DFT results

InB3P4 in R3m, at 10 GPa
functional: DFT (PBEsol)
calculated energy band gap: 0.00 eV

ZnCuYLa in F-43m
functional: SOGGA
remark: without LO-TO splitting
highest optical phonon frequency at Γ: 140 cm^-1

Fe6SnGe in P4/mmm
functional: MACE-MPA-0 (machine-learned potential)
V/N: 13.0 Å3/atom

MnPdLaGe2 in I-4m2, -1% (110) biaxial strain
functional: DFT (PBEsol)
remark: without LO-TO splitting
highest optical phonon frequency at Γ: 239 cm^-1

MgCs2I2Br2 in I4/mmm
functional: HSE06 hybrid DFT
calculated energy band gap: 4.11 eV

Ti3SiC in Pm-3m
functional: r2SCAN meta-GGA
ΔHf: -0.67 eV per atom

GePtO4 in I41md
functional: SevenNet-l3i5 (machine-learned potential)
V/N: 10.7 Å3/atom

Nb4SeS3 in P-6m2
functional: PET-OMAD-S (machine-learned potential)
V/N: 15.7 Å3/atom

hcp Ir in P63/mmc, +1.2% biaxial strain in the (11-20) plane
functional: DFT (PBEsol)
lowest q = 0 optical phonon frequency ν_opt (minus sign if imaginary): 119.9 cm^-1

LuSbSe in I4/mmm
functional: MACE-MPA-0 (machine-learned potential)
V/N: 24.9 Å3/atom

B3NP2 in Imm2
functional: PET-MAD-S 1.6 (machine-learned potential)
lowest q = 0 optical phonon frequency ν_opt (minus sign if imaginary): 313.6 cm^-1

VZr3Ti4Ge4 in I-42m
functional: DFT (PBEsol)
calculated energy band gap: 0.00 eV